First-principles data

Ga2BN2P (space group Imm2), +1% uniaxial strain along [001] | PET-MAD-S 1.6 (machine-learned potential) | average κL at 300 K 74.29 W m-1 K-1 | lattice thermal conductivity (κxx + κyy + κzz)/3 at 300 K with one isotope per element 80.02 W m-1 K-1
CaYRh2 (space group P4/mmm) | r2SCAN | phonon-limited basal-plane resistivity at 300 K 3.908 μΩ-cm | e-ph resistivity at 300 K (I ∥ c) 3.888 μΩ-cm | λ 0.115 | electron mean free path at 300 K 34.19 nm
AsFCl2 (space group Cm), pressure: 3 GPa | rVV10 | lattice parameter along the a axis 5.769 Å | lattice constant b 10.00 Å | cell parameter along the c axis 3.945 Å | D_calc 3.220 g/cm³ | average nearest-neighbor distance 2.046 Å | smallest first-neighbour distance of chlorine 2.266 Å
dehydroxylated pyrophyllite (Al2Si4O11), -1.5% axial strain in the [010] direction | SevenNet-l3i5+D3(BJ) (machine-learned potential) | lowest optical phonon frequency at Γ (imaginary shown as negative) 40.68 cm-1
Cs6OTe2 (space group Fm-3m) | DD-RSH-CAM | theoretical Eg^dir 2.926 eV
Sc3Cu2Zn (space group P4/mmm), +1% axial strain along [110] at fixed cross-section | HSE06 | theoretical electronic band gap 0.00 eV
Y3RuZn2 (space group P4/mmm) | PBEsol | formation energy from the elements -0.35 eV per atom
In2ZrF6 (space group C2/m) | r2SCAN+SOC | formation energy from the elements -3.04 eV per atom